Computed values

## TiAl (titanium aluminide) (space group No. 123), free-standing 0.63 nm diameter [001] nanowire, indices of the four-atom cell, 8 atoms per repeat, as Al4Ti4
RPBE on rescaled r2SCAN geometries results
max. site magnetic moment: 1.09 μ_B
min. on-site moment μ_min (negative if antiparallel to μ_max): -0.03 μ_B
sum of local magnetic moments per 8-atom cell: 3.25 μ_B

## the gas-phase dissociative ionization e⁻ + (SiMeCl2)2 → CH3SiCl2SiCl2CH2 + H⁺ + 2 e⁻, parent molecule: 1,1,2,2-tetrachloro-1,2-dimethyldisilane
B2GP-PLYP-D3(BJ)//ωB97X-D3(BJ) results
remark: not checked against measurements
thermodynamic threshold (T = 0 K): 17.83 eV

## the gas-phase dissociative electron attachment e⁻ + Si(vinyl)2 → Si(vinyl) + C2H3⁻
PBE0-D3(BJ)//ωB97X-D3(BJ) results
remark: not checked against measurements
thermodynamic threshold (T = 0 K): 2.98 eV

## bare CoSi2(111), ending in a Si-Co-Si trilayer, surface Co atom (bonded to 7 Si, and to Si of the adsorbate; 0.4 Å below the adsorbate-free surface's top heavy atom) beside reacted Si2Cl6 (split into Cl5Si2 (on Co) and Cl (on Co and Si)), coverage 0.91 per nm²
r2SCAN+rVV10 results
remark: other products may be lower
smallest bonded Co–Si distance: 2.22 Å
largest bonded Co–Si distance: 2.51 Å
distance from surface Co to the bonded Si atom of the adsorbate: 2.30 Å

## the reaction SiH3* → SiH2* + H* on Si-terminated IrSi(011) (axes b < a < c)
optB88-vdW//rev-vdW-DF2 results
remark: the same calculation in rev-vdW-DF2 missed its lab check; the saddle is mainly another motion than the bond's breaking; further bonds break past the saddle
transition-state energy relative to the adsorbed reactant: 0.52 eV

## CH₂NC(CH₃)NC(ads) → CHNC(CH₃)NC(ads) + H(ads) on the Rh(111) surface
harmonic transition-state theory on r2SCAN+rVV10//rev-vdW-DF2 results
remark: the same calculation in rev-vdW-DF2 missed its lab check on barriers; the slab's lower magnetic state isn't used
base-10 logarithm of the forward reaction rate constant in s⁻¹ at 200 °C: 10.6
base-10 logarithm of the forward reaction rate constant in s⁻¹ at 300 °C: 11.0
base-10 logarithm of the forward reaction rate constant in s⁻¹ at 400 °C: 11.4
300 °C reverse rate constant per site at unit coverages, log10(k/s⁻¹): 6.8

## (CH₃)₃CN_ad on the Si termination of tetragonal MoSi₂(112) already bearing N adatoms at an areal density of 7.3 nm⁻², 1.24 nm² surface supercell
rev-vdW-DF2 results
remark: this method missed its lab check on clean surfaces; the surface itself rearranges; an adsorbed state may be short-lived; the layer has a lower arrangement that the search missed; may include a further rebuilding of the surface
ΔE_form with CH₄, NH₃ and H₂ gases as the energy reference: 2.27 eV
ΔE_ads relative to the clean surface (positive = weaker adsorption): 0.57 eV

## gas-phase dissociative ionization e⁻ + TaCl3(OtBu) → TaCl2(OtBu)⁺ + Cl + 2 e⁻
B2GP-PLYP-D3(BJ)//ωB97X-D3(BJ) results
remark: not checked against measurements
thermodynamic threshold (T = 0 K): 10.87 eV